1. LiAg3TiSe2S2 (Cmm2, orthorhombic): LDA (remark: doubtful: it includes the strain energy of another functional's geometry) enthalpy of mixing ΔH_mix from the P-43m end members LiAg3TiSe4 and LiAg3TiS4 -1.582 meV/atom